Formula, Space group, System, Theory, Remark, Result
dipolar dissociation (DD) channel e⁻ + GeF(NH2) → F⁻ + [Ge(NH2)]⁺ + e⁻ (gas phase), -, -, CCSD(T)//ωB97X-D3(BJ), not checked against measurements, thermodynamic threshold (T = 0 K) 9.02 eV
the gas-phase dissociative ionization e⁻ + CoF(NH2) → Co(NH2) + F⁺ + 2 e⁻, -, -, CCSD(T)//ωB97X-D3(BJ), not checked against measurements, thermodynamic threshold (T = 0 K) 22.90 eV
amorphous SiO2 with a surface OH density of 4.1 nm⁻², -, "band of the Mo-Cl stretch of Cl bonded to Mo (mixed with the skeletal bend at Si bonded to four O; skeletal bend at Mo bonded to four Cl and two O; 2 modes per cell) at the reacting site before the step O-H* + O-MoCl4* → (O)2MoCl3* + HCl (earlier: MoCl5 binds at O-H and loses Cl as HCl), 1.5 nm² cell", r²SCAN+rVV10, "not checked against measurements; one small patch, and a learned potential made the glass; less sure, as it couples to atoms that were held", infrared band strength per cell for out-of-plane polarisation 75 km/mol
2H-tungsten disulfide, P6_3/mmc, "Ni atom occupying a W lattice site, with the pure elements as reservoirs", HSE06 hybrid DFT, a lower state may be missing; a hybrid suits this metal reservoir poorly; not checked against measurements, defect formation energy with EF halfway between the VBM and CBM 4.45 eV; lowest-formation-energy charge state at midgap -1 e; formation energy at the VBM for charge state -1 5.24 eV; formation energy at the VBM for charge state -2 6.55 eV
a-HfO2 (6.7 OH/nm²), -, "HCOOH adsorbed, 1.19 nm² cell", transition-state theory on HSE06-D3(BJ)//r²SCAN+rVV10, not checked against measurements; one patch of a glass that a learned potential made, "Arrhenius desorption activation energy of the intact molecule at 250 °C 1.14 eV; lg(k_des/s⁻¹), molecular desorption, T = 150 °C 3.7; lg(k_des/s⁻¹), molecular desorption, T = 250 °C 6.3; lg(k_des/s⁻¹), molecular desorption, T = 350 °C 8.1; lg(k_des/s⁻¹), molecular desorption, T = 450 °C 9.3"
"thermal ALD growth of ruthenium on the Ru(10-15) surface by sequential exposure to Ru(C6H6)(1,3-cyclohexadiene) and H2O", -, "doses: 10 Pa for 2 s then 100 Pa for 10 s, with 5 s purges, chd: 1,3-cyclohexadiene", a mean-field microkinetic model on rev-vdW-DF2 (worse than guessing on published processes), "this model missed its lab check; every site acts as a step edge in the model; the precursor already loosens a ligand as it lands; the model has no sink for the precursor's carbon, so any that stays limits growth; no growth of Ru; that may be false, as this functional puts deposition too far uphill", net Ru gain per ALD cycle at a substrate temperature of 100 °C 0.00 atoms/nm²
the La vacancy on Si-terminated ThSi2-type LaSi2(001), -, "ideal cut, lowest-energy termination", DFT (PBEsol), the same calculation in r2SCAN missed its lab check on pure metals' adatoms; its lowest form is 2 × Si vacancy plus Si on La's site plus Si adatom; a lower path may exist; this ideal face wouldn't be stable in equilibrium, migration barrier Em along the faster of two orthogonal in-plane axes 3.74 eV; saddle-point energy relative to the unreconstructed defect (along the faster of two perpendicular surface axes) 0.63 eV; energy barrier to surface migration in the slower of two mutually perpendicular directions 3.91 eV; migration barrier counted from the lowest metastable state on its path (along the slower of two perpendicular surface axes) 3.85 eV; saddle-point energy relative to the unreconstructed defect (along the slower of two perpendicular surface axes) 0.80 eV
zinc-blende SiGe, F-43m, "interstitial H next to interstitial H, an ordered alloy, charge 0, atom: Ge with 4 Si at 2.39 to 2.40 Å, 4.8 Å from the defect", r2SCAN meta-GGA, -, Ge Bader charge q (ground state) -0.37 e; shift in the QTAIM atomic charge of Ge from its value in the defect-free crystal -0.02 e
two-atom system of uncharged Tc and Ag in free space, -, "lowest electronic state found, positive if the Ag end is positive", scalar-relativistic r²SCAN, -, permanent dipole moment (PDM) at R = 1.4 Å -3.33 D; permanent dipole moment (PDM) at R = 1.5 Å -0.91 D; permanent dipole moment (PDM) at R = 1.6 Å -0.95 D; permanent dipole moment (PDM) at R = 1.8 Å -0.96 D; permanent dipole moment (PDM) at R = 2 Å -1.27 D; permanent dipole moment (PDM) at R = 2.2 Å -1.11 D
orthorhombic scandium monosilicide (ScSi), Cmcm, "(111) slab, outer planes as cut: Sc/Si/Si/Sc at depths of 0.0/0.1/1.9/2.0 Å, axes: 4.0 × 9.9 × 3.7 Å", rev-vdW-DF2, not checked against measurements, work function φ 3.62 eV
otherwise clean GaN(10-10), -, "band of the antisymmetric Ga-N stretch of NH bonded to three Ga (mixed with the skeletal bend at NH bonded to three Ga; one mode per cell) at the reacting site before the step H* + H* → H2(g) (at two bonded surface atoms (Ga-H and N-H)), 1.3 nm² cell", DFT (PBEsol), "not checked against measurements; less sure, as it couples to atoms that were held", infrared band strength per cell for out-of-plane polarisation 0.1 km/mol
"Pca2₁ ZrO2 with 6.25% Y on cation sites, compensated by vacancies on 1.56% of O sites", -, "clamped to the polar phase's (111) plane at +2% biaxial strain, in its own lowest orientation, one quasi-random Zr30Y2O63 cell", r²SCAN+rVV10, -, effective coordination of Y atoms 6.4; mean bond length around Y 2.278 angstrom; effective coordination of Zr atoms 6.5; mean bond length around Zr 2.151 angstrom; effective coordination of O atoms 3.3; mean bond length around O 2.157 angstrom